[HSE06] Si2O3Cl2 (R-3): calculated smallest direct gap = 7.53 eV
[HSE06] Sr2CaSbBO3 (P63/mmc): calculated smallest direct gap = 3.07 eV, calculated Eg (with SOC) = 2.82 eV
[HSE06] CdHfO3 (R-3): calculated smallest direct gap = 4.72 eV, calculated Eg (with SOC) = 4.54 eV, ρ_calc = 8.54 g/cc, formation energy ΔEcp relative to the most competing phases = 9 meV per atom
[HSE06] NaGe3P3 (Pnma): calculated smallest direct gap = 0.88 eV